DFT results

formula; system; functional; remark; isotropic HFCC (115In) of the atom with the largest spin population, charge state -1 [MHz]
C on As's site with added H near the interface of Al2O3 on As-terminated In0.5Ga0.5As(001); interface 1 (Al₂O₃ on the upper As-terminated In₀.₅Ga₀.₅As(001) face), 3.8 Å into the In₀.₅Ga₀.₅As; hybrid DFT (HSE06); "one site in one model; this method missed its lab check"; 2575.2